Simulation summary

r2SCAN with HSE06 band edges gives a Fe-on-C substitution in 3C-carborundum (remark: less sure for a partly filled d or f shell; this method missed its lab check) a transition level above valence band (+2/+1) of 1.07 eV, a transition level below conduction band (+2/+1) of 1.16 eV, a transition level above valence band (+1/0) of 1.73 eV and a transition level below conduction band (+1/0) of 0.50 eV. rev-vdW-DF2 gives single Hf adatom on a freestanding 1T-PtSe2 monolayer (remark: an unsure charge correction; such values missed their lab check) a transition level above valence band (+2/+1) of -0.66 eV, a transition level below conduction band (+2/+1) of 1.97 eV and a transition level relative to the vacuum level (+2/+1) of -6.52 eV. dielectric-dependent range-separated hybrid r2SCAN gives a vacancy of Te beside a vacancy of Te in the same plane in free-standing monolayer 2H-WTe2 (remark: such values missed their lab check) a transition level above valence band (+1/0) of 0.13 eV, a transition level below conduction band (+1/0) of 1.77 eV, a transition level relative to the vacuum level (+1/0) of -5.07 eV, a transition level above valence band (0/-1) of 1.06 eV, a transition level below conduction band (0/-1) of 0.84 eV and a transition level relative to the vacuum level (0/-1) of -4.14 eV. DFT-HSE06 predicts that a B-on-Ce substitution in ceria (ceric oxide) (remark: r2SCAN misplaces the host's 4f levels; the host's gap may be too narrow; not checked against measurements) has a transition level above valence band (+3/-1) of 1.65 eV and a transition level below conduction band (+3/-1) of 1.98 eV. r2SCAN with HSE06 band edges predicts that B on O's site in hexagonal La2O3 in P-3m1 (on the 1a site with 6 La + 6 O neighbours at a mean 2.94 Å) (remark: r2SCAN misplaces the host's 4f levels; a charge may not be stable; the host's gap may be too narrow) has a transition level above valence band (+1/0) of 3.68 eV, a transition level below conduction band (+1/0) of 1.60 eV, a transition level above valence band (0/-1) of 3.75 eV and a transition level below conduction band (0/-1) of 1.54 eV. HISS predicts that a Co-on-Hf substitution in monoclinic hafnium(IV) oxide in P21/c (N↑ − N↓ equivalent to 4 μB at q = +1 and 5 μB at q = 0, higher-lying local minimum at q = +1) (remark: the same atoms are lower as another defect; may be a broken-symmetry spin state; the host itself traps this carrier about as well; this method missed its lab check) has a transition level above valence band (+1/0) of 0.80 eV and a transition level below conduction band (+1/0) of 5.77 eV. rev-vdW-DF2 gives single Cl adatom on a freestanding 1T-HfS2 monolayer (remark: such values missed their lab check) a transition level above valence band (+1/-1) of 0.37 eV, a transition level below conduction band (+1/-1) of 0.85 eV and a transition level relative to the vacuum level (+1/-1) of -6.15 eV. r2SCAN with HSE06 band edges predicts that interstitial Co in ZrO2 in P42/nmc (remark: a lower state may be missing; less sure for a partly filled d or f shell; an unsure finite-size correction; the host's gap may be too narrow) has a transition level above valence band (+6/+5) of 1.29 eV and a transition level below conduction band (+6/+5) of 4.42 eV. r2SCAN+rVV10 predicts that oxygen–nitrogen-vacancy complex, with oxygen on the boron sublattice, in a free-standing hexagonal BN monolayer (remark: the same atoms are lower as another defect; such values missed their lab check) has a transition level above valence band (+1/0) of -0.25 eV, a transition level relative to the vacuum level (+1/0) of -6.29 eV, a transition level above valence band (0/-1) of 4.31 eV and a transition level relative to the vacuum level (0/-1) of -1.73 eV. r2SCAN with HSE06 band edges gives Si on Hf's site in HfZrO4 in P21 (an ordered alloy) (remark: a charge may not be stable; the host's gap may be too narrow; the carriers probably lie mostly on the host's atoms) a transition level above valence band (0/-1) of 4.77 eV and a transition level below conduction band (0/-1) of 0.94 eV. DFT-HSE06 gives a double S vacancy on adjacent sites of the same plane in free-standing monolayer 1T-SnS2 (remark: such values missed their lab check) a transition level above valence band (+2/+1) of 1.27 eV, a transition level below conduction band (+2/+1) of 1.25 eV, a transition level relative to the vacuum level (+2/+1) of -6.17 eV, a transition level above valence band (-1/-2) of 2.84 eV, a transition level below conduction band (-1/-2) of -0.32 eV and a transition level relative to the vacuum level (-1/-2) of -4.60 eV. r2SCAN with HSE06 band edges gives Pt on Si's site in β-Si3N4 in P63/m (remark: spin-orbit coupling matters here, and is left out; less sure for a partly filled d or f shell; a charge may not be stable; the host's gap may be too narrow) a transition level above valence band (-1/-2) of 3.40 eV and a transition level below conduction band (-1/-2) of 2.37 eV.